Computed values

- TiTaMoRu (F4̄3m, cubic): r2SCAN+SOC density of states within about 0.4 eV of the Fermi level 0.656 states/eV per atom
- HfCo₂P₂ (P3̄m1, trigonal), neutral cobalt vacancy (V_Co), 30 atoms/cell: PBEsol density of states within about 0.4 eV of the Fermi level 0.699 states/eV per atom
- Os2PO5 (I41/amd): PBEsol density of states within about 0.4 eV of the Fermi level 0.117 states/eV per atom
- Y₃Ni₆Al₂ (Im3̄m, cubic), zinc incorporated on the aluminum sublattice (Zn_Al), substitution level 1/8: r²SCAN density of states within about 0.4 eV of the Fermi level 0.586 states/eV per atom
- Ag₂RhCl₆ (R3̄, rhombohedral), neutral chlorine vacancy (V_Cl), 36 atoms/cell: HSE12s density of states within about 0.4 eV of the Fermi level 0.542 states/eV per atom
- B2 WMo: PBEsol density of states within about 0.4 eV of the Fermi level 0.555 states/eV per atom
- HfZrAuAg (P4mm, tetragonal): PBEsol density of states within about 0.4 eV of the Fermi level 0.516 states/eV per atom
- Ti₃Ta₄VC₄ (P3m1, trigonal): r2SCAN+SOC density of states within about 0.4 eV of the Fermi level 0.576 states/eV per atom
- Eu₅Pd₂ (C2/c, monoclinic): r²SCAN density of states within about 0.4 eV of the Fermi level 2.718 states/eV per atom, spin polarisation near the Fermi level 82.43 %, largest spin moment on one atom 6.985 μB
- Rh3Al4 (R-3m), neutral H interstitial, 28-atom cell: r2SCAN+SOC density of states within about 0.4 eV of the Fermi level 0.368 states/eV per atom
- NbPtB (Cmcm), C substituting for B, 1 in 10: PBEsol density of states within about 0.4 eV of the Fermi level 0.403 states/eV per atom
- Zr₄AuGa (P4/mcc, tetragonal): PBEsol density of states within about 0.4 eV of the Fermi level 1.177 states/eV per atom, shear modulus (Hill average) 38.29 GPa, Young's modulus (Hill average) 104.2 GPa, elastic constant C11 167.3 GPa, elastic constant C12 113.3 GPa, elastic constant C13 94.65 GPa
- Ba2AuCu3As4 (P-4m2), neutral Au-on-Cu antisite (4-fold site), 40-atom cell: PBEsol density of states within about 0.4 eV of the Fermi level 0.363 states/eV per atom
- LaPt2AlSi (P4/nmm), neutral Pt vacancy (4-fold site), 40-atom cell: HSE06 density of states within about 0.4 eV of the Fermi level 0.531 states/eV per atom
- ZrTiPd₂Cu₂In₂ (P4̄m2, tetragonal), hafnium incorporated on the zirconium sublattice (Hf_Zr), substitution level 1/4: HSE06 density of states within about 0.4 eV of the Fermi level 0.339 states/eV per atom
- W₂Ag₂CuAl₃ (P4mm, tetragonal), neutral antisite copper on the tungsten sublattice (Cu_W) (next to 4 Ag and 8 Al), 32 atoms/cell: LDA density of states within about 0.4 eV of the Fermi level 0.577 states/eV per atom
- Ta₃NbRu₄ (I4/mmm, tetragonal): PBEsol density of states within about 0.4 eV of the Fermi level 0.997 states/eV per atom
- Hf2Ti3C4 (C2/m), Si substituting for C (next to 1 Hf and 5 Ti), 1 in 12: N12 density of states within about 0.4 eV of the Fermi level 0.319 states/eV per atom
- L12 Fe3Ga (Pm-3m), Zn substituting for Fe, 1 in 24: HSE06 density of states within about 0.4 eV of the Fermi level 0.350 states/eV per atom, spin polarisation near the Fermi level -28.77 %, net spin moment of the cell 60.28 μB, largest spin moment on one atom 2.884 μB
- La₃In₅ (Cmcm, orthorhombic), gallium incorporated on the indium sublattice (Ga_In) (site 2 of 3), doped with 5% gallium: r²SCAN density of states within about 0.4 eV of the Fermi level 0.684 states/eV per atom
- La₅Pt₂Sn (Fmmm, orthorhombic), neutral antisite lanthanum on the platinum sublattice (La_Pt) (site 1 of 2), 32 atoms/cell: mBEEF density of states within about 0.4 eV of the Fermi level 0.978 states/eV per atom
- Nb₄W₂C₅ (C2, monoclinic), phosphorus incorporated on the carbon sublattice (P_C) (site 4 of 5), substitution level 1/15: r2SCAN+rVV10+SOC density of states within about 0.4 eV of the Fermi level 0.421 states/eV per atom
- ScAs (P6₃/mmc, hexagonal), neutral scandium vacancy (V_Sc), 32 atoms/cell: PBEsol density of states within about 0.4 eV of the Fermi level 0.303 states/eV per atom
- LaScIn (P4/nmm), Cd substituting for In, 1 in 8: LDA density of states within about 0.4 eV of the Fermi level 1.232 states/eV per atom